First-principles data

| formula | case | theory | remark | non-dissociative adsorption energy (negative if bound) [eV] |
|---|---|---|---|---|
| amorphous Al2O3 with 7.2 OH per nm² | H2 adsorbed on a full inhibitor layer of (dimethylamino)trimethylsilane (bound by SiMe3(NMe2) + H* → SiC3H9* + C2H7N; 2.7 per nm²), 1.11 nm² cell | HSE06-D3(BJ)//r²SCAN+rVV10 | r2SCAN+rVV10 missed its lab check on layers' densities and losses; one patch of a glass that a learned potential made; the slab has a lower form | -0.14 |
| bare W(110) | HfCl4 adsorbed on a full inhibitor layer of isopropanol (bound by iPrOH → C3H7O* + ½ H2; 4.0 per nm²), 1.48 nm² cell | r²SCAN+rVV10 | not checked against measurements; it binds more strongly between the inhibitors | -0.38 |
| a-SiO₂ with an OH site density of 4.1 sites/nm² | (cyclopentadienyl)tris(dimethylamido)hafnium adsorbed on a full inhibitor layer of benzotriazole (bound by benzotriazole + OH* → C6H4N3* + H2O; 2.1 per nm²), less one molecule per cell,, cell footprint 1.45 nm² | r²SCAN+rVV10 | not checked against measurements; one patch of a glass that a learned potential made; the reference layer relaxed to a lower form; the slab has a lower form | -0.96 |
| clean ruthenium (0001) surface | RuO4 adsorbed on a full inhibitor layer of methanesulfonic acid (bound by MeSO3H → CH3SO3* + ½ H2; 5.7 per nm²), less one molecule per cell,, cell footprint 1.57 nm² | rev-vdW-DF2//r²SCAN+rVV10 | not checked against measurements; its electronic state is in doubt | -2.72 |
| bare Cu(111) | (cyclopentadienyl)tris(dimethylamido)hafnium adsorbed on a full inhibitor layer of aniline (bound by aniline → C6H6N* + ½ H2; 5.4 per nm²), 1.48 nm² cell | rev-vdW-DF2//r²SCAN+rVV10 | not checked against measurements | -0.53 |
| NH₂/NH-terminated amorphous Si₃N₄ (4.3 NH₂/nm², 4.3 NH/nm²) | MoO2Cl2 adsorbed on a full inhibitor layer of methanesulfonic acid (bound by MeSO3H + NH2* → CH3SO3* + NH3; 3.4 per nm²), less one molecule per cell,, cell footprint 1.16 nm² | rev-vdW-DF2//r²SCAN+rVV10 | not checked against measurements; one patch of a glass that a learned potential made; the slab has a lower form | -0.89 |
| bare TiN(100) slab | HCOOH adsorbed, cell footprint 1.16 nm² | RPBE//r²SCAN+rVV10 | not checked against measurements | -0.36 |
| a-HfO₂ with an OH site density of 6.7 sites/nm² | HfCl4 adsorbed on a full inhibitor layer of ethanethiol (bound by EtSH + OH* → C2H5S* + H2O; 3.3 per nm²), cell footprint 1.19 nm² | optB88-vdW//r²SCAN+rVV10 | not checked against measurements; includes a rearrangement of the surface; one patch of a glass that a learned potential made | -1.37 |
| clean molybdenum (110) surface | Mo(C6H6)2 adsorbed on a full inhibitor layer of (dimethylamino)trimethylsilane (bound by SiMe3(NMe2) → SiC5H14N* + ½ H2; 2.0 per nm²), less one molecule per cell,, cell footprint 1.54 nm² | optB88-vdW//r²SCAN+rVV10 | not checked against measurements; a structure isn't fully relaxed | -2.75 |
| amorphous MoO₃ with an OH density of 4.1 nm⁻², as a model of native Mo oxide | MoCl5 adsorbed on a full inhibitor layer of aniline (bound by aniline + OH* → C6H6N* + H2O; 2.7 per nm²), cell footprint 1.46 nm² | HSE06-D3(BJ)//r²SCAN+rVV10 | not checked against measurements; one patch of a glass that a learned potential made | -1.25 |
| Si(100)-(2×1), with one H on each dimer atom | bis(cyclopentadienyl)ruthenium adsorbed, 1.18 nm² cell | optB88-vdW//r²SCAN+rVV10 | not checked against measurements | -0.69 |
| a-TiO₂ with an OH site density of 4.1 sites/nm² | tricarbonyl(trimethylenemethane)ruthenium adsorbed on a full inhibitor layer of 3-hexyne (bound by hexyne + H* → C6H11*; 2.7 per nm²), less one molecule per cell,, cell footprint 1.46 nm² | rev-vdW-DF2//r²SCAN+rVV10 | not checked against measurements; one patch of a glass that a learned potential made | -0.57 |